DFT results

CaInGaSn (space group Pmmm) by r²SCAN => magnitude of C_Q(In) 79.9 MHz, highest pure quadrupole resonance frequency of indium 12.9 MHz, main component V_zz of the EFG tensor at Ga 4.45 ×10²¹ V/m², asymmetry parameter of the electric field gradient at Ga 0.67, magnitude of C_Q(Ga) 18.4 MHz, highest pure quadrupole resonance frequency of gallium 9.87 MHz
ScIrGa2 (space group Cmcm) by r²SCAN => magnitude of C_Q(Ga) 20.6 MHz, highest pure quadrupole resonance frequency of gallium 10.3 MHz
CsCu2AtCl2 (space group P21/m) by r2SCAN+rVV10 => magnitude of C_Q(Cu) 15.3 MHz, highest pure quadrupole resonance frequency of copper 7.96 MHz, main component V_zz of the EFG tensor at At 78.2 ×10²¹ V/m², asymmetry parameter of the electric field gradient at At 0.34
VMnCo2 (space group P4/mmm) by r²SCAN => magnitude of C_Q(Mn) 17.4 MHz, highest pure quadrupole resonance frequency of manganese 5.21 MHz, main component V_zz of the EFG tensor at Co 5.53 ×10²¹ V/m², asymmetry parameter of the electric field gradient at Co 0.49, magnitude of C_Q(Co) 56.1 MHz, highest pure quadrupole resonance frequency of cobalt 11.7 MHz
FeAmTeO6 (space group P-31c) by r2SCAN+U => magnitude of C_Q(O) 6.02 MHz, highest pure quadrupole resonance frequency of oxygen 1.72 MHz
BaZn2F6 (space group P-31m) by r²SCAN => magnitude of C_Q(Zn) 0.758 MHz, highest pure quadrupole resonance frequency of zinc 0.227 MHz, main component V_zz of the EFG tensor at F -4.81 ×10²¹ V/m², asymmetry parameter of the electric field gradient at F 0.53
Ba2InAl7 (space group P-4m2) by r²SCAN => magnitude of C_Q(In) 196 MHz, highest pure quadrupole resonance frequency of indium 32.7 MHz
Pd4Au3Ga (space group I4/mmm) by r²SCAN => magnitude of C_Q(Ga) 8.61 MHz, highest pure quadrupole resonance frequency of gallium 4.30 MHz
EuZrS3 (space group Pnma) by r²SCAN => magnitude of C_Q(Zr) 17.3 MHz, highest pure quadrupole resonance frequency of zirconium 4.88 MHz
Ba2NiPt6P (space group R-3m) by r²SCAN => magnitude of C_Q(Ni) 1.25 MHz, highest pure quadrupole resonance frequency of nickel 0.627 MHz, main component V_zz of the EFG tensor at P 2.36 ×10²¹ V/m², asymmetry parameter of the electric field gradient at P 0.00
Sc3Zr2Al (space group Cmmm) by r²SCAN => magnitude of C_Q(Al) 2.25 MHz, highest pure quadrupole resonance frequency of aluminum 0.605 MHz
Cs2BaZn3F12 (space group R-3m) by r²SCAN => magnitude of C_Q(Ba) 45.7 MHz, highest pure quadrupole resonance frequency of barium 22.8 MHz, main component V_zz of the EFG tensor at Zn 2.26 ×10²¹ V/m², asymmetry parameter of the electric field gradient at Zn 0.81, magnitude of C_Q(Zn) 6.68 MHz, highest pure quadrupole resonance frequency of zinc 1.82 MHz
NaMgFeF6 (space group P321) by r2SCAN+U => magnitude of C_Q(Mg) 1.34 MHz, highest pure quadrupole resonance frequency of magnesium 0.401 MHz
K(NH3)2S (space group C2/c) by r2SCAN+rVV10 => magnitude of C_Q(N) 3.62 MHz, highest pure quadrupole resonance frequency of nitrogen 2.83 MHz, main component V_zz of the EFG tensor at S 26.0 ×10²¹ V/m², asymmetry parameter of the electric field gradient at S 0.24, magnitude of C_Q(S) 43.7 MHz, highest pure quadrupole resonance frequency of sulfur 22.1 MHz
CuCoMnO4 (space group C2221) by r2SCAN+U => magnitude of C_Q(Mn) 15.4 MHz, highest pure quadrupole resonance frequency of manganese 4.08 MHz
ScZr2NiAu2Al3 (space group Amm2) by r²SCAN => magnitude of C_Q(Zr) 23.0 MHz, highest pure quadrupole resonance frequency of zirconium 6.17 MHz, main component V_zz of the EFG tensor at Ni -2.01 ×10²¹ V/m², asymmetry parameter of the electric field gradient at Ni 0.65, magnitude of C_Q(Ni) 7.86 MHz, highest pure quadrupole resonance frequency of nickel 4.20 MHz
(HCl)(HI) (space group Cm) by r2SCAN+rVV10 => magnitude of C_Q(Cl) 56.2 MHz, highest pure quadrupole resonance frequency of chlorine 28.2 MHz
ZrTiCS (space group P-6m2) by r²SCAN => magnitude of C_Q(Ti) 1.71 MHz, highest pure quadrupole resonance frequency of titanium 0.367 MHz, main component V_zz of the EFG tensor at C 0.46 ×10²¹ V/m², asymmetry parameter of the electric field gradient at C 0.00
RbZnScTe3 (space group Cmcm) by r2SCAN+rVV10 => magnitude of C_Q(Zn) 5.95 MHz, highest pure quadrupole resonance frequency of zinc 1.62 MHz, main component V_zz of the EFG tensor at Sc 1.96 ×10²¹ V/m², asymmetry parameter of the electric field gradient at Sc 0.26, magnitude of C_Q(Sc) 10.4 MHz, highest pure quadrupole resonance frequency of scandium 2.22 MHz
Cs2Cu2ThSe4 (space group C2/m) by r2SCAN+rVV10 => magnitude of C_Q(Cu) 7.46 MHz, highest pure quadrupole resonance frequency of copper 4.22 MHz, main component V_zz of the EFG tensor at Th 11.2 ×10²¹ V/m², asymmetry parameter of the electric field gradient at Th 0.52, magnitude of C_Q(Th) 846 MHz, highest pure quadrupole resonance frequency of thorium 242 MHz
Ti2NbS6 (space group C2/m) by r2SCAN+rVV10 => magnitude of C_Q(Nb) 43.9 MHz, highest pure quadrupole resonance frequency of niobium 7.27 MHz
Sr3MnNb2O9 (space group P-3m1) by r2SCAN+U => magnitude of C_Q(Nb) 10.3 MHz, highest pure quadrupole resonance frequency of niobium 1.72 MHz
Sr2Zn4AlSn3 (space group P-4m2) by r²SCAN => magnitude of C_Q(Al) 10.3 MHz, highest pure quadrupole resonance frequency of aluminum 3.10 MHz
Ru2GeAs (space group Pmc2_1) by r²SCAN => magnitude of C_Q(As) 84.2 MHz, highest pure quadrupole resonance frequency of arsenic 44.1 MHz